Compound & System & Method & Remark & Result \\
\hline
hydroxylated monoclinic HfO₂(1̄11) surface (2.3 terminal OH/nm², 2.3 bridging OH/nm²) & O atom (in C5CrO5; bonded to C, and to Hf of the surface; one of 2 alike) of the adsorbed product of the step Cr(CO)6 → Cr(CO)5* + CO, areal coverage of 0.76 per square nanometer & r2SCAN ΔSCF on r2SCAN+rVV10 geometries & its lab check passed, but had no case like this; the product may have lower forms; less sure, as electrons probably drifted into a level that the hole pulls down & O 1s binding energy (referenced to the vacuum level of the adsorbate-free surface, calibrated to one measured line) 538.55 eV; O 1s core-level shift with respect to the substrate line 3.34 eV; final-state contribution to the O 1s core-level shift relative to the substrate peak 0.60 eV \\
amorphous 10:1:1 indium-gallium-zinc oxide & In atom (bonded to 5 O; 2.78 Å from the defect) at an O vacancy holding two H (charge +2; as one H on metal and a hydroxyl; the missing O was bonded to 3 In and 1 Ga; nearest metals Ga at 1.8 Å, In at 2.2 Å, In at 2.5 Å, In at 2.8 Å and In at 3.6 Å) & HSE06 on r2SCAN geometries & such values missed their lab check, which had only other elements; a learned potential made the glass; includes a lasting rearrangement of the glass; the sign means little, as η is near 1 & indium-115 quadrupolar coupling C_Q 141 MHz \\
amorphous TiO₂ network & reaction Ti-O + H2S → Ti-SH + H-O of one molecule with one Ti-O bond, one bond chosen for a low-lying TS, d(Ti–O) = 1.88 Å, ∠Ti–O–Ti = 94° and 131° from this bond, 6 O on the attacked Ti, 3 Ti on the leaving O & r2SCAN+rVV10 & not checked against measurements; a learned potential made the glass; other bonds change too; the search is unsure in glasses with a metal; includes a lasting rearrangement of the glass & encounter complex energy relative to the infinitely separated molecule and glass 0.25 eV \\
amorphous In-Ga-Zn oxide (In:Ga:Zn = 3:2:1) & O atom (of a hydroxyl; neighbours Ga at 1.97 Å (which has 5 O), In at 2.22 Å (6 O), In at 2.36 Å (6 O); H at 1.007 Å; 1.01 Å from the defect) at interstitial H (charge -1; as a hydroxyl; nearest metals Ga at 2.4 Å, In at 2.7 Å, Ga at 2.8 Å, Ga at 3.0 Å and Ga at 3.0 Å) & HSE06 ΔSCF on r2SCAN geometries & a learned potential made the glass; metals trap two of the electrons, and in HSE06 such forms are almost never as stable as charge +1; without the cell's charged background, about 0.2 eV higher per unit of positive charge & O 1s chemical shift in binding energy, referenced to the average of all O sites in the defect-free film 1.02 eV \\
dissociation of adsorbed CH₃CH₂I into adsorbed CH₃CHI and H on Mo(110) with 1.7 preadsorbed ethylbenzene molecules per nm² & 1.75 nm² cell, PhEt: ethylbenzene & rev-vdW-DF2 & this method missed its lab check on clean surfaces' barriers; the barrier may be far too high, as the path may not begin at the reactant's lowest pose; the layer rearranges into a higher form than its reference, and a lower one may exist; the search may have missed a lower arrangement of the layer; the path may rise further; any barrier to entering the layer is left out; only an estimate, as no saddle converged; further bonds break past the saddle; the top lies below the separated reactants or products & TS energy vs. gas-phase reactant -0.77 eV \\
intermediate in the gas-phase ligand-exchange reaction Co(CH₂CHCH₂)(CO)₃ + AlI₃ → CoI(CO)₃ + Al(CH₂CHCH₂)I₂ & singlet spin state, old bonds retained alongside the new & ωB97M-V//ωB97X-D3(BJ) (ωB97X-V for some structures) & not checked against measurements & relative enthalpy ΔH at 298 K (isolated reactants taken as zero) -54.4 kJ mol⁻¹ \\
polar orthorhombic (Pca21) ZrO2 with La on 3.12% of the cation sites and Cl on 1.56% of the anion sites & stress-free, one quasi-random Zr31LaO63Cl cell, uniform polarization reversal with oxygen crossing the cation planes, through Pbcm & HSE06 on r2SCAN+rVV10 geometries & not checked against measurements & ferroelectric switching barrier 156.9 meV per formula unit \\
N-doped Si₃Ge (P-4m2, 2.08% of Ge sites substituted, 2.5×10²⁰ cm⁻³) & ordered alloy, periodic array of neutral dopants, at the undoped r2SCAN lattice, site symmetry m & r2SCAN & not checked against measurements; another form is close in energy, and other methods may prefer it & average relative change in lattice parameter for an unconstrained cell -0.175 %; eigenstrain along the c axis -0.174 %; relative linear expansion perpendicular to c expected on cell optimization -0.175 %; fractional lattice constant change divided by dopant number density -6.96 Å3; computed band gap change due to dopant-induced lattice strain alone -0.012 eV \\